Computed values

When Pt6Cu5Ge [Cmmm, no. 65] is calculated with DFT (r2SCAN), the unscreened intraband plasma energy is 5.97 eV, the lowest of the three principal unscreened plasma energies is 5.37 eV, the plasmonic quality factor −ε1/ε2 at 633 nm is 0.20, the αs (opaque sample) is 35 %, the visible light transmittance of a 10 nm film is 24 % and the spectral width of the indefinite-permittivity range is 0.00 eV.

When EuThGe2O7 [C2, no. 5] is calculated with DFT (r2SCAN), the number of 5f electrons per thorium atom in filled states is 0.6, the occupied Th 5f band centre relative to EF is -5.91 eV, the number of 4s electrons per germanium atom in filled states is 0.5, the occupied Ge 4s band centre relative to EF is -10.99 eV, the number of 4p electrons per germanium atom in filled states is 1.0 and the occupied Ge 4p band centre relative to EF is -8.00 eV.

When SrAg2SiTe4 [I222, no. 23] is calculated with r²SCAN+rVV10, the B/G is 2.61, the longitudinal sound velocity is 2.97 km s⁻¹, the speed of sound (transverse waves) is 1.50 km s⁻¹, the mean sound speed is 1.68 km s⁻¹, the T_Debye is 161 K and the κph,min is 0.34 W m⁻¹ K⁻¹.

When FrMgCoF6 [Imma] is calculated with r²SCAN+U, the cell volume per atom is 15.3 Å^3/atom.